Simulation summary

Rh3Ni4 [#139] by r2SCAN + SOC => magnetic anisotropy constant K 1.86 MJ/m³, magneto-crystalline anisotropy energy E_MCA 0.14 meV per magnetic atom, magnetic anisotropy field H_K 5.6 T, dimensionless magnetic hardness (κ) 1.84, upper limit of the energy product 137 kJ/m³
Zr3Fe [C2/m] by r2SCAN + SOC => magnetic anisotropy constant K 0.11 MJ/m³
Co2Fe [#123] by r2SCAN + SOC => magnetic anisotropy constant K -0.53 MJ/m³, magneto-crystalline anisotropy energy E_MCA -0.037 meV per magnetic atom
V3CoNi2 [P4/mmm] by r2SCAN + SOC => magnetic anisotropy constant K 0.15 MJ/m³, magneto-crystalline anisotropy energy E_MCA 0.065 meV per magnetic atom